crystal & symmetry & theory & result \\
\hline
tetragonal CuBaTe₂Se₄ & No. 121 & r2SCAN+rVV10 & nearest-neighbour bond length d(Cu–Se) 2.41 angstrom; nearest-neighbour bond length d(Te–Se) 2.78 angstrom; nearest-neighbour bond length d(Ba–Se) 3.40 angstrom \\
RbNaRuO4 & P21/m & r2SCAN shifted to the HSE06 gap & refractive index extrapolated to infinite wavelength 1.84; high-frequency dielectric constant 3.38; refractive index n (λ = 589 nm) 1.92; optical birefringence (λ → ∞) 0.090; double refraction for 589 nm light 0.101; optical absorption edge at 1 μm⁻¹ (direct transitions only) 2.69 eV \\
hexagonal AlNiGd₃S₇ & No. 173 & HSE06 hybrid DFT & calculated band gap Eg 2.9 eV \\
monoclinic UTl₂NaCl₆ & No. 12 & r2SCAN+U & nearest-neighbour bond length d(U–Cl) 2.75 angstrom; nearest-neighbour bond length d(Na–Cl) 2.77 angstrom; nearest-neighbour bond length d(Tl–Cl) 3.24 angstrom \\